Computed values

cubic TiW2Re [F-43m, no. 216] | r²SCAN | ρ 16.22 g/cc | cohesive energy 7.24 eV per atom | total density of states (TDOS) at E_F 0.428 per eV per atom
cubic LaMg3 [Fm-3m, no. 225] | r²SCAN | K_0 38 GPa
Fe2HfAl [Fm-3m] | r²SCAN | G 55 GPa | modulus of elasticity 143 GPa
A15 Ta3Sn | r²SCAN | calculated energy band gap 0.00 eV; vs experimental value: band gap = 0 eV (A15, a metal, no gap)
orthorhombic LuMgCrS4 [Imma, no. 74] | r²SCAN | magnetic moment per atom 0.00 μB per atom
tetragonal SrNiSi3 [I4mm, no. 107] | r²SCAN | G 64 GPa | modulus of elasticity 157 GPa
tetragonal HgBeSe2 [I-42d, no. 122] | HSE | mean atomic volume 22.3 Å3/atom
Gd2Be2GeO7 [P-421m] | PBEsol, at the ground state's structure | estimated energy separation from the Ce³⁺ 5d state to the conduction band minimum 0.23 eV
monoclinic Cu2GaTe3 (110) surface [Cc, no. 9] | r2SCAN+rVV10 | surface energy 0.55 J m⁻²
monoclinic Li6Ba2Mg (221) surface [C2/m, no. 12] | r2SCAN+rVV10 | surface energy 0.49 J m⁻²
orthorhombic ZrVCo (101) surface [Amm2, no. 38] | r²SCAN | surface energy 2.39 J m⁻²
orthorhombic Sr5Sn2As6 [Pbam, no. 55], carriers: electrons | HSE06 with spin-orbit coupling where it matters, over all directions | electron effective mass 0.17 mₑ
Cu16Cd8GeSi7Se24S8 [Cm], (110) surface | r²SCAN | surface energy 0.50 J m⁻²
monoclinic Y2AgAl3 [Cm, no. 8] | r²SCAN | ρ 4.76 g/cc | energy relative to the most stable decomposition products 21 meV per atom | cohesive energy 4.16 eV per atom | total density of states (TDOS) at E_F 0.47 per eV per atom
Ga4Sb3As [I-42m] | r2SCANh | calculated energy band gap 0.92 eV; vs experimental value: GaAs0.25Sb0.75 (alloy, F-43m): band gap = 0.68 eV (polycrystal, 300 K, optical)
monoclinic Sr2GeS4 [P21/m, no. 11] | r²SCAN | ρ 3.52 g/cc | energy relative to the most stable decomposition products -43 meV per atom | cohesive energy 4.39 eV per atom; vs experimental value: density = 3.51 g/cm³ (monoclinic)